{"formula": "C₂₀H₁₀N₄S₂", "sg": "#2", "xc": "r2SCAN+rVV10", "average volume per atom [Å3/atom]": 10.9}
{"formula": "Co₄Al₂Si₃Ge", "sg": "#8", "case": "P = 5 GPa", "xc": "r²SCAN", "mean density of states in a window of roughly ±0.2 eV centred on EF [states/eV per atom]": 0.282}
{"formula": "VRh", "sg": "Pmma", "xc": "PET-OMat-S (machine-learned potential)", "remark": "without LO-TO splitting", "highest phonon wavenumber at q = 0 (without LO–TO splitting) [cm⁻¹]": 229}
{"formula": "C₄MnNS₅", "sg": "#15", "case": "P = 1 GPa", "xc": "DFT-LDA", "harmonic mean of the directional hole effective masses [m_e]": 1.393}